Calculated properties

DFT-HSE06 gives Hf3MoIr2 (space group Cmmm) a ΔHf of -0.84 eV/atom. BEEF-vdW gives Ga3GeCN3 (space group Pm) (at 1.5 GPa) a cell volume per atom of 11.9 Å3/atom. r2SCAN+D4 predicts that Ag4C2S5O (space group P1) (remark: doubtful: the cell and its end members may not have kept one structure) has an energy of mixing ΔE_mix (reference states: Ag2CO3 and Ag2CS3, both in space group P21/m) of -2.437 meV/atom. DFT-r2SCAN gives Cd2Hg2SeTe3 (space group R3m) a lowest zone-centre optic mode frequency (negative when imaginary) of 17.92 1/cm, a mean κ_lat (T = 300 K) of 1.102 W/(m·K), a κ_lat ⊥ c at room temperature of 1.270 W/(m·K) and a mean κ_lat of the monoisotopic crystal at room temperature of 1.107 W/(m·K). DFT-PBEsol predicts that CmNi2 (space group Fd-3m) (remark: not the ground state) has a ΔHf of -0.44 eV/atom. DFT-r2SCAN gives Al2SSeTe (space group Cm) an average of the 4 shortest interatomic distances from the Al site of 2.443 Å. DFT-r2SCAN predicts that Sr2IrCd (space group Cm) (+0.75% biaxial strain in the (001) plane) has a cell volume per atom of 36.1 Å3/atom. PET-OMat-S+D3(BJ) (machine-learned potential) gives Sb2SSeTe (space group P21/m) a ΔHf of -0.25 eV/atom. DFT-r2SCAN gives ZnZr3 (space group Pmm2) a cell volume per atom of 21.0 Å3/atom. SevenNet-l3i5 (machine-learned potential) gives MoAg8 (space group I4/mmm) a compression modulus of 95 GPa. r2SCAN+D3(BJ)-ATM gives ordered Mg0.5Zn0.5In2O4 (space group R3m) (remark: doubtful) a hole effective mass (harmonic mean over directions) of 1.527 m_e. DFT-PBEsol predicts that ScWV4 (space group F-43m) (remark: without LO-TO splitting) has a top zone-centre optical mode of 337 1/cm. PET-OMat-S (machine-learned potential) gives GaNbO4 (space group F-43m) (+1.5% uniaxial strain along [110], other dimensions held) a strain energy per atom of 2.030 meV/atom and an applied uniaxial stress (σ > 0 for tension) of 1.662 GPa. DFT-r2SCAN gives InGa2NAs2 (space group Cm) (remark: without LO-TO splitting) a top zone-centre optical mode of 563 1/cm. DFT-PBEsol gives BaRu2SiP (space group I4mm) a lowest zone-centre optic mode frequency (negative when imaginary) of 100.3 1/cm, a ρph(300 K) in the ab plane of 23.05 μΩ cm, a phonon-limited electrical resistivity ρc at room temperature of 13.76 μΩ cm, an electron-phonon coupling constant λ of 0.239 and an electronic MFP λe (T = 300 K) of 10.94 nm. TASK predicts that Ge2SnS2Se4 (space group P3m1) has a hole effective mass (harmonic mean over directions) of 0.502 m_e. DFT-HSE06 gives MoVAl6 (space group P4/mmm) (remark: without LO-TO splitting) a top zone-centre optical mode of 398 1/cm. DFT (LDA) gives In6As2PSb3 (space group C2/m) a calculated electronic band gap of 0.00 eV. DFT-r2SCAN gives Na3PSe3S (space group R3m) a density of 3.224 g/cm3, a mean nearest-neighbor separation of 2.401 Å, a lattice parameter along the a axis of 10.43 Å, a lattice constant c of 6.056 Å and an average of the 4 shortest interatomic distances from the Na site of 2.977 Å. HSE12 gives AuZn (space group P213) a calculated electronic band gap of 0.00 eV. Measurements on AuZn (CsCl type, Pm-3m) find a band gap of 0 eV (a metal, no gap). DFT-PBEsol predicts that ScAsO3 (space group R3m) has a static dielectric constant of 9.9. PET-MAD-S 1.6 (machine-learned potential) predicts that cotunnite HfO2 (+1.2% biaxial strain in the (001) plane) has a strain energy per atom of 3.888 meV/atom and a mean in-plane stress σ∥ (positive = tensile) of 5.140 GPa. r2SCAN+D4 gives BaMgCO3F2 (space group P63/m) a static dielectric constant of 9.5. DFT-r2SCAN predicts that alpha-CuInSe2 (+2.4% biaxial strain in the (110) plane) has a lattice strain Δd/d0 of the (110) planes of -1.933 %. rMS-RPBEl gives Ca2CrMoO8 (space group I-4m2) a ΔHf of -2.29 eV/atom. DFT-PBEsol predicts that KBe4As3 (space group P4/mmm) has a calculated electronic band gap of 0.32 eV. M05-2X predicts that MgS (space group P4/nmm) has a calculated electronic band gap of 6.07 eV. DFT (LDA) predicts that MgY3O (space group Pm-3m) (on the lattice of MgSc3O) has a density of states N(E) averaged over approximately EF ± 0.2 eV of 0.550 states/eV per atom. HISS predicts that Cd2HgMg2S5 (space group R3m) has a cell volume per atom of 24.1 Å3/atom. r2SCAN+D4 gives NaH (space group P63/mmc) an ε∞ (isotropic average) of 2.887, a n∞ (orientational average) of 1.699 and a double refraction (ne − no) of -0.021. In experiments on NaH (Fm-3m), the refractive index is 1.47 (at 589 nm, 298 K). DFT-r2SCAN gives YAgS2 (space group Pmm2) (on the lattice of YAgSe2) a mean nearest-neighbor separation of 2.674 Å and a mean first-shell distance at the S site of 2.810 Å. DFT-HSE06 gives ZrTa2GaC2 (space group P63mc) a density of states N(E) averaged over approximately EF ± 0.4 eV of 0.248 states/eV per atom.